Computed values

rhombohedral ZnCd₆S₇ (R3m, No. 160) by rev-vdW-DF2 => calculated minimum direct band gap 0.928 eV
orthorhombic GaKS₃ (Cmc2₁, No. 36) by GGA-PBEsol (remark: doubtful) => hole effective mass mh* harmonically averaged over directions 0.715 m_0
orthorhombic AlAgSr₂ (Amm2, No. 38) by MACE-MPA-0 (machine-learned potential) (remark: without LO-TO splitting) => highest optical phonon frequency at Γ 223 cm⁻¹
tetragonal Ag₂BaCl₈ (I422, No. 97) by GGA-PBEsol (remark: doubtful) => low-frequency dielectric constant 7.2
orthorhombic PNO (I2₁2₁2₁, No. 24) by HSE06+BSE => ground-state direct-exciton binding energy 1.169 eV, lowest bright exciton energy 6.029 eV, index of refraction n at a wavelength of 589 nm accounting for electron-hole attraction 1.819
rhombohedral TiWTaC₃ (R3, No. 146) by PET-OMAD-S (machine-learned potential) => isotropic shear modulus μ (Hill approximation) 143.2 GPa, Hill Young's modulus EH 365.9 GPa, elastic constant C11 456.2 GPa, elastic constant C12 151.1 GPa, elastic constant C13 160.2 GPa, elastic constant C33 644.9 GPa
monoclinic MgAsSe₂Br (C2/m, No. 12), at the lattice parameters of MgSbSe₂Br by M06-SX => calculated Eg 1.89 eV
hexagonal Sc₄B₂SbTe (P-6m2, No. 187), at the lattice parameters of Sc₄C₂SbTe by HSE => calculated Eg 0.00 eV
antiperovskite Sr3SnO (Pm-3m), -1.6% uniaxial strain along [001] by MACE-MPA-0+D3(BJ) (machine-learned potential) (remark: without LO-TO splitting) => highest optical phonon frequency at Γ 263 cm⁻¹
tetragonal InBa₂O₃F (P4/nmm, No. 129), under biaxial strain of +1% in the (001) plane by GGA-PBEsol => low-frequency dielectric constant 29.8
orthorhombic InPt₂Y₂ (Immm, No. 71) by PET-OMat-S (machine-learned potential) (remark: without LO-TO splitting) => highest optical phonon frequency at Γ 177 cm⁻¹
trigonal W₃Zr₂TaC₃ (P3m1, No. 156) by WC => electronic DOS in a window of about ±0.2 eV centered on the Fermi energy 0.428 states/eV per atom
δ-SnAu (P6₃/mmc, No. 194), under biaxial strain of -2.4% in the (0001) plane by r2SCAN+D3(BJ) (remark: doubtful) => elastic strain energy 14.77 meV atom⁻¹
monoclinic ZnPb₂O₂BrCl (Cm, No. 8) by DFT-LDA => formation energy per atom -1.39 eV per atom
rhombohedral Nb₆C₃N (R3, No. 146) by r²SCAN => volume per atom 12.9 Å^3/atom
cubic InBa₂PO₆ (Fm-3m, No. 225) by OFR2 (remark: doubtful) => hole effective mass mh* harmonically averaged over directions 1.248 m_0
tetragonal Ni₄Hf (I4/m, No. 87) by GGA-PBEsol => elastic constant C33 247.8 GPa, elastic constant C44 92.79 GPa, polycrystalline Poisson's ratio ν (Hill average) 0.366, longitudinal sound velocity vl (polycrystalline) 4.958 km/s, S-wave velocity of the polycrystalline material 2.277 km/s, Debye temperature from elastic wave velocities 332.2 K
monoclinic AlMo₅ (P2/m, No. 10) by DFT-LDA => electronic DOS in a window of about ±0.4 eV centered on the Fermi energy 0.865 states/eV per atom
beta-magnesium pyrovanadate by GGA-PBEsol (remark: without LO-TO splitting) => highest optical phonon frequency at Γ 1022 cm⁻¹
GaSbO4 (P2/c) by OFR2 => calculated minimum direct band gap 1.421 eV
trigonal AlGa₄YN₆ (P3m1, No. 156) by GGA-PBEsol => calculated minimum direct band gap 1.878 eV
trigonal Ga₃Pb₃Ge₂SbO₁₄ (P321, No. 150) by MACE-MPA-0 (machine-learned potential) (remark: without LO-TO splitting) => highest optical phonon frequency at Γ 751 cm⁻¹
rhombohedral AuBa₂O₂Cl (R-3m, No. 166), under biaxial strain of +2% in the (11-20) plane by GGA-PBEsol => volume per atom 25.7 Å^3/atom
cubic nickel disilicide (NiSi₂) (Fm-3m, No. 225), +2% equibiaxial strain in (001), other strain components zero by HSE => calculated Eg 0.00 eV